Q: What does r²SCAN+rVV10 give for the reaction O(surface) + Br2(g) → 2 Br(surface) + 1/2 O2(g) on originally bare rutile-type GeO₂(110) slab with 0.9 O nm⁻² removed and 2 Br added in place of each (1.07 nm² cell) (remark: not checked against measurements; sensitive to the slab's thickness)?
A: The mean reaction energy (from zero up to this coverage) is 0.12 eV.